Calculated properties

With PBE, we obtain for Ga replacing Co in CoAgAl4 (No. 166) (substituted fraction x = 1/4) a density of electronic states g(E) within roughly 0.4 eV on either side of the Fermi level of 0.446 states/eV per atom.
With PBE, we obtain for the neutral Zn vacancy in La2NiZnSb4 (No. 115) (supercell of 32 atoms) a density of electronic states g(E) within roughly 0.4 eV on either side of the Fermi level of 0.473 states/eV per atom.